DFT results

Compound & Symmetry & Case & Functional & Result \\
\hline
RuAl (ruthenium aluminide) & Pm$\bar{3}$m, cubic & atomic N_ads on the (110) face, stepped (5 4 $\bar{1}$) surface without reconstruction, 10.9 Å terraces, step edges parallel to [1$\bar{1}$1], one N for every 10.3 Å of step, at the terrace center and 1-fold coordinated by terrace Ru & GGA-PBEsol & perpendicular distance d$_⊥$ above the bulk-terminated terrace 2.04 Å; closest N-Ru contact 1.64 Å \\
Ru (ruthenium) & P6$_3$/mmc, hexagonal & atomic P_ads on the (0001) face, close-packed A step (square-faceted riser), non-reconstructed (01$\bar{1}$9) vicinal with terraces of mean width 10.5 Å bounded alternately by A and B steps, P midway between steps at an hcp hollow site with 3 terrace Ru neighbors, line density 1 P per 8.1 Å of step & GGA-PBEsol & perpendicular distance d$_⊥$ above the bulk-terminated terrace 1.57 Å; closest P-Ru contact 2.28 Å \\